Ca2PtO4 (space group Pbam), at 600 K
functional: r2SCAN meta-GGA
ω at 50% κph accumulation: 89 cm-1
ω at 90% κph accumulation: 273 cm-1

Cu2GaBSe4 (space group I-4), at 300 K
functional: r2SCAN meta-GGA
ω at 50% κph accumulation: 37 cm-1
ω at 90% κph accumulation: 69 cm-1

CuAgSr2O4 (space group P4/mmm), evaluated at temperature T = 300 K
functional: r2SCAN meta-GGA
ω at 50% κph accumulation: 89 cm-1
ω at 90% κph accumulation: 239 cm-1

PaNa5S5 (space group C2/m), evaluated at temperature T = 600 K
functional: r2SCAN meta-GGA
ω at 50% κph accumulation: 41 cm-1
ω at 90% κph accumulation: 137 cm-1